Bi8Te9 (R-3m), at 300 K / r2SCAN+rVV10 / percentage ratio of third-order to harmonic forces under classical thermal sampling: 21 / 4ph percentage of the scattering rate of heat-carrying modes: 11
trigonal BaPdRhO6 (P312), temperature: 600 K / r2SCAN meta-GGA / percentage ratio of third-order to harmonic forces under classical thermal sampling: 22 / 4ph percentage of the scattering rate of heat-carrying modes: 14 / percentage of κ_lat carried by phonon coherences: 11
MgGa2O4 (P4122), at 300 K / r2SCAN meta-GGA / percentage ratio of third-order to harmonic forces under classical thermal sampling: 15 / 4ph percentage of the scattering rate of heat-carrying modes: 2 / percentage of κ_lat carried by phonon coherences: 2
monoclinic Sr2CuCl6 (P21/c), temperature: 300 K / r2SCAN+rVV10 / percentage ratio of third-order to harmonic forces under classical thermal sampling: 22 / 4ph percentage of the scattering rate of heat-carrying modes: 15 / percentage of κ_lat carried by phonon coherences: 25
hexagonal CrN (P63/mmc), temperature: 600 K / r2SCAN meta-GGA / percentage ratio of third-order to harmonic forces under classical thermal sampling: 17 / 4ph percentage of the scattering rate of heat-carrying modes: 10 / percentage of κ_lat carried by phonon coherences: 1
CdZnS2 (P-4m2), at 600 K / r2SCAN meta-GGA / percentage ratio of third-order to harmonic forces under classical thermal sampling: 30 / 4ph percentage of the scattering rate of heat-carrying modes: 36 / percentage of κ_lat carried by phonon coherences: 2
Sr2PdIrO6 (C2/m), at 600 K / r2SCAN meta-GGA / percentage ratio of third-order to harmonic forces under classical thermal sampling: 23 / 4ph percentage of the scattering rate of heat-carrying modes: 16 / percentage of κ_lat carried by phonon coherences: 12
Sr2Cu3O4Cl2 (I4/mmm), at 300 K / r2SCAN meta-GGA / percentage ratio of third-order to harmonic forces under classical thermal sampling: 20 / 4ph percentage of the scattering rate of heat-carrying modes: 9 / percentage of κ_lat carried by phonon coherences: 8
Sm3MnGaS7 (P63), at 600 K / r2SCAN meta-GGA / percentage ratio of third-order to harmonic forces under classical thermal sampling: 25 / 4ph percentage of the scattering rate of heat-carrying modes: 9 / percentage of κ_lat carried by phonon coherences: 27
bismuthinite (Bi2S3), temperature: 300 K / r2SCAN+rVV10 / percentage ratio of third-order to harmonic forces under classical thermal sampling: 18 / 4ph percentage of the scattering rate of heat-carrying modes: 9 / percentage of κ_lat carried by phonon coherences: 17
orthorhombic Y2CrSbO7 (Imma), temperature: 300 K / r2SCAN+U / percentage ratio of third-order to harmonic forces under classical thermal sampling: 13 / 4ph percentage of the scattering rate of heat-carrying modes: 16 / percentage of κ_lat carried by phonon coherences: 15
Be3Al2Si6O18 beryl, temperature: 600 K / r2SCAN meta-GGA / percentage ratio of third-order to harmonic forces under classical thermal sampling: 17 / 4ph percentage of the scattering rate of heat-carrying modes: 10 / percentage of κ_lat carried by phonon coherences: 18
pseudolyonsite (Cu3V2O8), temperature: 300 K / r2SCAN meta-GGA / percentage ratio of third-order to harmonic forces under classical thermal sampling: 16 / 4ph percentage of the scattering rate of heat-carrying modes: 11 / percentage of κ_lat carried by phonon coherences: 8
RbNbOBr4 (C2), at 300 K / r2SCAN+rVV10 / percentage ratio of third-order to harmonic forces under classical thermal sampling: 20 / 4ph percentage of the scattering rate of heat-carrying modes: 19 / percentage of κ_lat carried by phonon coherences: 8
hexagonal CaAl2O4, temperature: 300 K / r2SCAN meta-GGA / percentage ratio of third-order to harmonic forces under classical thermal sampling: 14 / 4ph percentage of the scattering rate of heat-carrying modes: 13 / percentage of κ_lat carried by phonon coherences: 33
monoclinic SrHg2O2Cl2 (P21/c), temperature: 300 K / r2SCAN meta-GGA / percentage ratio of third-order to harmonic forces under classical thermal sampling: 19 / 4ph percentage of the scattering rate of heat-carrying modes: 10 / percentage of κ_lat carried by phonon coherences: 18